Calculated properties

SrIrPd₂Ga₄ in #166 was studied in r2SCAN, where its Ir 5d orbital occupancy per atom equals 8.1, its Ir 5d-band center vs. EF (occupied states) equals -3.13 eV, its Pd 4d orbital occupancy per atom equals 9.3, its Pd 4d-band center vs. EF (occupied states) equals -3.59 eV, its Ga 4s orbital occupancy per atom equals 1.2 and its Ga 4s-band center vs. EF (occupied states) equals -6.70 eV.

Within r2SCAN, Ni₆Ga₂N in #123 is found to have a Ni 3d orbital occupancy per atom of 8.8, a Ni 3d-band center vs. EF (occupied states) of -2.10 eV, a Ga 4s orbital occupancy per atom of 1.3, a Ga 4s-band center vs. EF (occupied states) of -7.71 eV, a Ga 4p orbital occupancy per atom of 2.5 and a Ga 4p-band center vs. EF (occupied states) of -4.26 eV.

Within r2SCAN, Rh₄Sn₃Te in #6 is found to have a Te 5s orbital occupancy per atom of 1.7, a Te 5s-band center vs. EF (occupied states) of -12.72 eV, a Te 5p orbital occupancy per atom of 3.8 and a Te 5p-band center vs. EF (occupied states) of -4.82 eV.

La2YIn3 in P4/mmm was studied in r2SCAN, where its La 5d orbital occupancy per atom equals 2.2, its La 5d-band center vs. EF (occupied states) equals -1.77 eV, its La 4f orbital occupancy per atom equals 0.1, its La 4f-band center vs. EF (occupied states) equals -1.06 eV, its Y 4d orbital occupancy per atom equals 2.1 and its Y 4d-band center vs. EF (occupied states) equals -2.02 eV.

Within r2SCAN, CuRu₂(P₂O₇)₂ in #2 is found to have an O 2p orbital occupancy per atom of 4.8 and an O 2p-band center vs. EF (occupied states) of -5.27 eV.

Within r2SCAN, SrAu2Ga2 in I4/mmm is found to have an Au 5d orbital occupancy per atom of 9.6, an Au 5d-band center vs. EF (occupied states) of -4.91 eV, a Ga 4s orbital occupancy per atom of 1.4, a Ga 4s-band center vs. EF (occupied states) of -6.50 eV, a Ga 4p orbital occupancy per atom of 2.6 and a Ga 4p-band center vs. EF (occupied states) of -2.99 eV.

Within r2SCAN, CuGe₁₃Si₁₇P in #6 is found to have a Si 3p orbital occupancy per atom of 2.7, a Si 3p-band center vs. EF (occupied states) of -3.94 eV, a P 3p orbital occupancy per atom of 3.7 and a P 3p-band center vs. EF (occupied states) of -4.04 eV.

C4H12Cu3N20 in P-1 was studied in r2SCAN+rVV10, where its Cu 3d orbital occupancy per atom equals 9.3, its DOS-weighted average of E − E_VBM over occupied Cu 3d states equals -2.48 eV, its C 2p orbital occupancy per atom equals 3.0, its DOS-weighted average of E − E_VBM over occupied C 2p states equals -5.71 eV, its N 2p orbital occupancy per atom equals 3.3 and its DOS-weighted average of E − E_VBM over occupied N 2p states equals -5.44 eV.